Simulation summary

Task: estimate the r2SCAN result for Mg2Ga (Pnma).
Answer: share of sunlight that a flat surface absorbs 24 %, plasmonic quality −ε1/ε2 at 250 nm 3.27, reflectance at 250 nm 82 %, transmittance of daylight through a film 10 nm thick 12 % and contrast of the reflectance between polarisations at 250 nm 2 points